DFT results

GGA-PBEsol run on TiV₃Ru₂Si₄ (Amm2, orthorhombic) (remark: doubtful: the cell and its end members may not have kept one structure) finished: excess enthalpy over a mechanical mixture of P4/mbm Ti₂RuSi₂ and P4/mbm V₂RuSi₂ = 12.07 meV/atom
r²SCAN run on Ti₃VRu₂Si₄ (Amm2, orthorhombic) (remark: doubtful: the cell and its end members may not have kept one structure) finished: excess enthalpy over a mechanical mixture of P4/mbm Ti₂RuSi₂ and P4/mbm V₂RuSi₂ = -8.991 meV/atom